formula & space group & system & theory & remark & maximum zone-center phonon frequency (no LO-TO splitting) [cm^-1] \\
\hline
GeF4 & I-43m & under an applied pressure of 2 GPa & MACE-MPA-0+D3(BJ) (machine-learned potential) & without LO-TO splitting & 687 \\
Mo2VWS8 & P-6m2 & lattice fixed to that of WHfMo2S8 & r²SCAN+D3(BJ) & without LO-TO splitting & 456 \\
NaGeCl3 & R3c & - & vdW-DF2 & without LO-TO splitting & 233 \\
TiRuV2N4 & P3m1 & - & PET-OMat-S (machine-learned potential) & without LO-TO splitting & 629 \\
SnPd & P63/mmc & - & HISS & without LO-TO splitting & 222 \\
Ir3YB2 & P6/mmm & - & PET-OMat-S (machine-learned potential) & without LO-TO splitting & 634 \\
Al4GaAs4Sb & I-4m2 & - & PBEsol & without LO-TO splitting & 373 \\
Y2AsN & P4/mmm & under an applied pressure of 2.5 GPa & r2SCAN & without LO-TO splitting & 296 \\